DFT results

The ligand transfer O* + CCl4 → O-CCl3* + Cl*, which hands Cl to a top Sn atom (originally bonded to 5 O) on bare rutile SnO2(110) (1.29 nm² cell) was studied in r2SCAN+rVV10 (remark: other bonds change too; sensitive to the slab's thickness), where its difference in zero-point vibrational energy between the product and the separated reactants equals 0.06 eV. Reacted NH (turned into FHN (with F from the slab, on Al)) on fluorinated (0001) surface of α-Al2O3 with a bridging F density of 15.3 nm⁻² (coverage = 0.73/nm2) was studied in r2SCAN on r2SCAN+rVV10 geometries (remark: other products may be lower), where its adsorption-induced vacuum level shift ΔE_vac (relative to the surface without adsorbate) equals 0.05 eV. the reaction BiH(g) → Bi(g) + H(g) was studied in B2GP-PLYP-D3(BJ)//ωB97X-D3(BJ) (remark: not checked against measurements), where its D_0 equals 2.12 eV. Ru at the Σ17 (530)[001] symmetric tilt grain boundary in bcc Mo (most stable site, one solute atom per 0.87 nm²) was studied in r²SCAN, where its shortest Ru-Mo distance from the solute equals 2.46 Å, its net atomic charge of the Ru solute (Bader) equals -0.90 e and its V_Voronoi of the Ru solute equals 15.8 Å³. Within r2SCAN+rVV10//rev-vdW-DF2, Ti(cyclo[CCHCHCHCH])Cp adsorbed on Si-terminated TiSi(210) (axes b < c < a) (remark: the same calculation in rev-vdW-DF2 missed its lab check) is found to have a formation energy (reference species: Ti(s), CH4(g), H2(g)) of 10.20 eV. The reaction Hf(NEtMe)4 → C12H31HfN4* + H* (by C-H scission; Hf(NEtMe)4 = tetrakis(ethylmethylamido)hafnium) at a full inhibitor layer of ethanol (bound by EtOH → C2H5O* + ½ H2; 4.7 per nm²) on clean (111) surface of copper (cell footprint 1.48 nm²) was studied in r2SCAN+rVV10 (remark: not checked against measurements; the inhibitors move aside, over an unknown barrier), where its ΔE, separated reactants → adsorbed products equals 0.23 eV. A freestanding 0.83-nm-thick (010)-oriented thin film of NiSi (space group Pnma) (5-atomic-layer-thick film) was studied in r²SCAN (remark: not checked against measurements), where its per-atom excess energy E_exc vs. bulk (0 K) equals 0.360 eV atom⁻¹ and its effective surface energy γ_eff at 0 K (excess energy per nominal area) equals 2.02 J m-2. A Zn atom (bonded to 5 O at 2.00 to 2.27 Å) in In-Ga-Zn oxide (amorphous, 2:1:1 metal atomic ratio) (melt-quench model no. 2, without defects) was studied in HSE06 on r2SCAN geometries (remark: such values missed their lab check; a learned potential made the glass), where its QCC C_Q for Zn-67 equals -21.0 MHz.